Calculated properties

crystal  system  theory  remark  result
amorphous indium gallium zinc oxide with an atomic ratio of In:Ga:Zn = 1:3:6  metal atom (of those within 4 Å) whose 1s level changes most at an O vacancy (charge +2)  r2SCAN  such values missed their lab check; a learned potential made the glass; most sites include a lasting rearrangement of the glass  absolute ⁷¹Ga C_Q (mean of 7 sites where that metal is Ga) 29.8 MHz; min abs(C_Q) of ⁷¹Ga for 7 sites with Ga as that atom 15.9 MHz; absolute ⁷¹Ga C_Q (highest of 7 sites where that metal is Ga) 66.4 MHz; standard deviation (1σ) of the magnitude of the ⁷¹Ga quadrupolar coupling constant C_Q over 7 sites where that atom is Ga 17.1 MHz
amorphous indium gallium zinc oxide with an atomic ratio of In:Ga:Zn = 3:1:2  metal with a share of the trapped electrons at an O vacancy (charge 0)  HSE06 on r²SCAN geometries  such values missed their lab check; a learned potential made the glass; some sites include a lasting rearrangement of the glass  absolute ⁷¹Ga C_Q (mean of 6 sites where that metal is Ga) 15.3 MHz; min abs(C_Q) of ⁷¹Ga for 6 sites with Ga as that atom 9.9 MHz; absolute ⁷¹Ga C_Q (highest of 6 sites where that metal is Ga) 21.6 MHz; standard deviation (1σ) of the magnitude of the ⁷¹Ga quadrupolar coupling constant C_Q over 6 sites where that atom is Ga 5.1 MHz
amorphous In-Ga-Zn oxide (In:Ga:Zn = 1:4:1)  metal atom (of those within 4 Å) whose 1s level changes most at an O vacancy (charge +2)  r2SCAN  such values missed their lab check; a learned potential made the glass; most sites include a lasting rearrangement of the glass  absolute ⁷¹Ga C_Q (highest of 21 sites where that metal is Ga) 62.4 MHz; standard deviation (1σ) of the magnitude of the ⁷¹Ga quadrupolar coupling constant C_Q over 21 sites where that atom is Ga 14.2 MHz; mean magnitude of the ⁷¹Ga quadrupole coupling constant C_Q over the 16 sites bonded to 4 O 24.6 MHz; mean magnitude of the ⁷¹Ga quadrupole coupling constant C_Q over the 4 sites bonded to 5 O 15.8 MHz
amorphous indium gallium zinc oxide with an atomic ratio of In:Ga:Zn = 1:1:2  nearest metal to an H on metal at interstitial H (charge -1)  HSE06 on r²SCAN geometries  such values missed their lab check; a learned potential made the glass; some sites include a lasting rearrangement of the glass; most sites probably have a lower form  absolute ⁷¹Ga C_Q (mean of 9 sites where that metal is Ga) 18.0 MHz; min abs(C_Q) of ⁷¹Ga for 9 sites with Ga as that atom 15.7 MHz; absolute ⁷¹Ga C_Q (highest of 9 sites where that metal is Ga) 22.7 MHz; standard deviation (1σ) of the magnitude of the ⁷¹Ga quadrupolar coupling constant C_Q over 9 sites where that atom is Ga 2.2 MHz; average absolute C_Q of ⁷¹Ga, 4 sites with 3 O and 1 H neighbours 17.6 MHz; average absolute C_Q of ⁷¹Ga, 4 sites with 4 O and 1 H neighbours 17.2 MHz
amorphous Ga-Zn mixed oxide with a molar Ga-to-Zn ratio of 1:1  nearest metal to an H on metal at an O vacancy holding two H (charge 0)  LAK on r²SCAN geometries  such values missed their lab check; a learned potential made the glass; some sites include a lasting rearrangement of the glass  absolute ⁷¹Ga C_Q (highest of 9 sites where that metal is Ga) 32.2 MHz; standard deviation (1σ) of the magnitude of the ⁷¹Ga quadrupolar coupling constant C_Q over 9 sites where that atom is Ga 7.2 MHz; average absolute C_Q of ⁷¹Ga, 6 sites with 3 O and 1 H neighbours 20.2 MHz; average absolute C_Q of ⁷¹Ga, 3 sites with 4 O and 1 H neighbours 19.3 MHz
amorphous Ga-Zn oxide (Ga:Zn = 1:2)  nearest metal to an H on metal at an O vacancy holding one H (charge +1)  r2SCAN  such values missed their lab check; a learned potential made the glass; some sites include a lasting rearrangement of the glass  absolute ⁷¹Ga C_Q (highest of 16 sites where that metal is Ga) 35.1 MHz; standard deviation (1σ) of the magnitude of the ⁷¹Ga quadrupolar coupling constant C_Q over 16 sites where that atom is Ga 7.6 MHz; average absolute C_Q of ⁷¹Ga, 13 sites with 3 O and 1 H neighbours 16.9 MHz; average absolute C_Q of ⁷¹Ga, 3 sites with 4 O and 1 H neighbours 18.0 MHz